Calculated properties

According to r²SCAN, calcium-doped GaSb (F-43m) with a dopant concentration of 5.5×10²⁰ atoms/cm³ (3.12% of the gallium replaced) (periodic supercell, dopant charge state q = 0, undoped r2SCAN+rVV10 cell parameters, site point group 3m) (remark: not checked against measurements; another form is close in energy, and other methods may prefer it) has a ⟨dNN⟩ around Ca of 3.174 Å, a shortest Ca nearest-neighbor distance of 2.949 Å, a maximum nearest-neighbor (NN) distance d_max of Ca of 4.439 Å, a shift of Ca away from its nominal lattice site of 2.23 Å, a mean undoped-host bond length at the substitution site of 2.643 Å and a theoretical band gap change due to dopant-induced lattice strain alone of -0.030 eV.